Computed values

Crystal  Space group  Theory  Mixing energy relative to CdHgS₂ and CdHgTe₂ in the I-42d structure [meV per atom]
CdHgTeS  Cc  PBEsol  16.08